SnGeTe3 (space group P-31m) by LDA → elastic constant C33 41.64 GPa, elastic constant C44 9.98 GPa, ν_VRH 0.334